Simulation summary

## Ba$_2$VO$_4$ [I4/mmm], +1% biaxial strain in the (100) plane
HSE06 results
net spin moment: 0.14 μB/atom

## GaAsO$_4$ [I$\bar{4}$]
PBEsol results
theoretical smallest valence-to-conduction band gap at the same k-point: 3.878 eV

## Hf$_2$ZnN [C2/m]
HSE12s results
theoretical bandgap energy: 0.00 eV

## In2ScAlAs4 [R3m], on the lattice of In2GaAlAs4
r2SCAN results
remark: without LO-TO splitting
highest-frequency Γ mode without LO–TO splitting: 379 cm⁻¹

## ordered Sc$_{0.5}$Al$_{0.5}$N [Pmc2$_1$], -0.75% uniaxial strain along [010]
PET-MAD-S 1.6 (machine-learned potential) results
remark: doubtful: it relaxed to a cell whose proportions differ from the given one's by over 8%
E$_{strained}$ − E$_{unstrained}$: 0.229 meV/atom
uniaxial stress (tension positive): -0.914 GPa

## SiGe$_4$C [P3m1], at 4.5 GPa
PBEsol results
average volume per atom: 17.8 Å³/atom

## reidite (ZrSiO$_4$) [I4$_1$/a], +1.6% biaxial strain in the (001) plane
DD-PBE0 results
theoretical smallest valence-to-conduction band gap at the same k-point: 6.588 eV

## Ga$_4$AlP$_2$Sb$_3$ [R3m]
r2SCAN results
density of electronic states g(E) within roughly 0.2 eV on either side of the Fermi level: 0.023 states/eV per atom

## ordered Mg$_{0.5}$Zn$_{0.5}$Se [P$\bar{4}$m2]
LDA results
average volume per atom: 23.5 Å³/atom

## LaYMo2N6 [Amm2], -2.25% biaxial strain in the (010) plane, other dimensions held
r2SCAN results
remark: doubtful
static dielectric constant κ: 24.0

## Ta$_3$S$_2$ [I4/mmm]
vdW-DF-cx results
E$_{form}$: -0.80 eV atom⁻¹

## PbCdSn2Se4 [P2/m]
PET-OMAD-S (machine-learned potential) results
remark: without LO-TO splitting
highest-frequency Γ mode without LO–TO splitting: 146 cm⁻¹